First-principles data

Crystal & Space group & Theory & Remark & Energy of mixing from ScRh3B2 and ScNi3B2 in the P6/mmm structure [meV/atom] \\
\hline
B4 Ni3 Rh3 Sc2 & Cmmm & optB88-vdW & doubtful: the cell and its end members may not have kept one structure & 7.489 \\